Computed values

formula & space group & functional & calculated E$_{gap}$ [eV] \\
\hline
cubic ordered In$_{0.125}$Al$_{0.875}$As & No. 216 & HSE06 & 2.0 \\
monoclinic MnSc$_{4}$S$_{7}$ & No. 8 & HSE06 & 1.4 \\
rhombohedral Li$_{6}$CuIn$_{12}$ & No. 148 & r2SCAN+rVV10 & 0.0 \\
β-NaGaO$_{2}$ & - & HSE06 & 4.7 \\
monoclinic Sr$_{3}$Ga$_{3}$N$_{5}$ & No. 15 & HSE06 & 2.5 \\
tetragonal Cs$_{2}$InBr$_{5}$ & No. 107 & r2SCAN+rVV10 & 3.0 \\
YBiO4 & P2/c & HSE06 & 2.1 \\
monoclinic In$_{2}$Si$_{2}$O$_{7}$ & No. 12 & HSE06 & 4.8 \\